Computed values

crystal	symmetry	case	theory	remark	result
lead selenide	#63	freestanding sheet, 1-layer	HSE06@PBE	doubtful: the k-points may have missed a band edge, or a crossing of bands	ionization potential 4.80 eV
vanadium nitride	#194	-	DFT (r2SCAN)	-	lattice constant a 2.758 Å; lattice constant c 5.157 Å
CrTiHfN3	#44	(010) face, d_slab = 6.5 Å	HSE03	doubtful	calculated band gap 0.00 eV
CsKSe3	#36	-	DFT (r2SCAN)	-	mean electron effective mass 0.56 electron masses